Formula	System	Theory	Remark	ε(+1/0) − E_VBM, GaAs [eV]	ε(0/-1) − E_VBM, GaAs [eV]
interstitial H near the HfO2–GaAs(001) interface (Ga-terminated GaAs)	0.1 Å into the amorphous HfO2 from interface 2, the lower cation-terminated (001) face of GaAs against HfO2, bonded to 1 O at charge +1, bonded to 1 Ga + 1 Hf at charge -1	TASK	one site in one model; a metastable level in HSE06; the H stays a proton, with its electrons on the stack's own atoms; the same calculation in HSE06 missed its lab check	1.45	0.34